Calculated properties

* 4H-carborundum, Al substituting for Si complexed with Mg substituting for Si, 4H polytype, charge 0, spin 3/2, on the hexagonal site of Si and the quasi-cubic site of Si, about Cs symmetry, nucleus: Mg with 4 C at 2.10 to 2.13 Å, part of the defect, 2.1 Å from the atom with the most spin: DD-PBE0 on HSE06 geometries ²⁵Mg quadrupolar coupling constant C_Q 1.85 MHz, Voronoi atomic spin population ρ 0.152 electrons
* amorphous Ga-Zn oxide (Ga:Zn = 1:1), Zn atom (bonded to 4 O; 3.87 Å from the defect) at an O vacancy (charge 0; the missing O was bonded to 2 Ga and 1 Zn; nearest metals Ga at 1.5 Å, Ga at 1.7 Å, Zn at 2.5 Å, Ga at 3.5 Å and Ga at 3.8 Å): HSE06 on r²SCAN geometries (remark: such values missed their lab check; a learned potential made the glass) ⁶⁷Zn quadrupole coupling constant (C_Q) 26.3 MHz
* reaction Al(CH3)2Cl* → Al(CH3)Cl* + CH3* on Al-terminated γ-TiAl(110) precovered with 17.5 Al per nm², in-plane cell area 1.37 nm²: harmonic transition-state theory on optB88-vdW//rev-vdW-DF2 (remark: the same calculation in rev-vdW-DF2 missed its lab check on clean surfaces' barriers; the barrier may be too high, as the path starts above the reactants' lowest state; may be too fast, as any rise to the separated fragments isn't counted) log10 of the reaction probability per gas-surface collision at 300 °C -0.4
* OSiMe3- and OH-terminated amorphous SiO2 (2.1 and 2.1 per nm², respectively), C atom (in C11H20O2; bonded to 4 C; one of 2 alike) of reacted 2,2,6,6-tetramethyl-3,5-heptanedione (enol) (turned into C12H23O2 (with CH3 from the slab, on Si)), surface coverage 0.69 nm⁻²: r²SCAN+rVV10 (remark: one small patch, and a learned potential made the glass; the surface is metastable, as it has a lower form; other products may be lower) min. C-C bond distance 1.53 Å, maximum bond distance r_max(C–C) 1.57 Å, height above the topmost non-hydrogen atom of the adsorbate-free surface 1.5 Å
* H diffusion toward the bulk at the W(100) surface, H areal density 1.2 nm⁻², initial state: most stable surface site, final state: most stable subsurface site no deeper than 2.15 Å, no tunneling: BEEF-vdW + harmonic transition-state theory on rescaled rev-vdW-DF2 geometries and vibrations (remark: the same calculation in rev-vdW-DF2 missed its lab check) common logarithm of the first-order rate constant (s⁻¹) at 200 °C -6.1, common logarithm of the first-order rate constant (s⁻¹) at 300 °C -2.7, common logarithm of the first-order rate constant (s⁻¹) at 400 °C -0.3
* CaAu2 (space group Imma): r²SCAN + Boltzmann transport (remark: this method missed its lab check) electron-phonon resistivity at 295 K along [100] 9.82 μΩ cm, electron-phonon resistivity at 295 K along [010] 17.8 μΩ cm, electron-phonon resistivity at 295 K along [001] 12.1 μΩ cm, ρ_ph,avg at 295 K (average over directions) 12.5 μΩ cm
* ordered Hf0.5Zr0.5O2 (space group Pc), W substituting for Hf complexed with a H interstitial, spin-polarized, total moment 2 μB at charge state +1 and 1 μB at charge state 0, not the lowest-energy structure but a metastable one at charge state +1: DD-r²SCAN (remark: a lower electronic state was found; one vibration describes it poorly; the host also self-traps holes; such barriers missed their lab check, and real ones can be far lower) classical barrier to hole trapping by the defect in charge state 0, from configuration-coordinate curves 0.30 eV
* ligand-exchange intermediate for VOCl3(g) + AlH(CH3)2(g) → VH(O)Cl2(g) + Al(CH3)2Cl(g), off-path singlet with both the original and the newly formed bonds: ωB97X-D3(BJ) Al-Cl bond distance (bond that forms during the reaction) 2.24 Å, Mayer bond order of the new Al–Cl bond made by the reaction 0.66